Computed values

| compound | space group | method | ω_p [eV] | Fermi velocity v_F (rms) [×10⁵ m/s] | ρ·λ [×10⁻¹⁶ Ω m²] | minimum plasma energy ħω_p [eV] | highest plasma frequency ω_p in any direction [eV] | ρ_0λ along the best axis [×10⁻¹⁶ Ω m²] |
|---|---|---|---|---|---|---|---|---|
| tetragonal MgZnGa5 | P4/mmm | r2SCAN meta-GGA | 9.10 | 12.8 | 7.99 | 8.96 | 9.38 | 7.64 |
| orthorhombic Sr2BiSnS5 | Cmc2_1 | r2SCAN+rVV10 | 2.25 | 5.61 | 65.6 | 0.25 | 3.82 | 23.9 |
| monoclinic Tl3RhO3 | P2_1/m | r2SCAN+rVV10 | 0.47 | 2.05 | 528 | 0.28 | 0.69 | 282 |
| Sc3Pd2In | P4/mmm | r2SCAN meta-GGA | 5.12 | 5.77 | 11.3 | 4.70 | 5.32 | 10.3 |